First-principles data

1. LuCoGa5 (P4/mmm), -1.6% uniaxial strain along [110]: PBEsol density of states within about 0.2 eV of the Fermi level 0.267 states/eV per atom, energy relative to the unstrained cell 1.880 meV/atom, uniaxial stress, positive in tension -2.289 GPa
2. TiCr2AlC2 (chromium titanium aluminium carbide) (No. 194), +1% uniaxial strain parallel to [0001]: PBEsol net moment 0.22 μB per atom
3. Ti5Zr2C3N4 (No. 160), biaxial ε∥ = +2.4%, (0001) plane: PBEsol density of states within about 0.4 eV of the Fermi level 0.322 states/eV per atom, energy relative to the unstrained cell 18.87 meV/atom, mean in-plane stress, positive in tension 11.97 GPa
4. ZnCd2Sb2 (No. 156): HSE06 calculated band gap 0.00 eV